TaWV₂S₈ (space group Pmm2, #25) (opposite spins on successive (010) layers) was studied in BEEF-vdW, where its magnetic moment equals 0.2 Bohr magnetons per atom.

RbLaS2 (space group R-3m) was studied in HSE, where its CBM effective mass equals 0.58 m₀.

ordered Cs₀.₅K₀.₅GeH₃ (space group Pm, #6) was studied in GGA-PBEsol, where its CBM effective mass equals 0.77 m₀.

Within HSE, TlVBr6 (space group F-43m) is found to have a calculated VBM–CBM gap of 1.3 eV.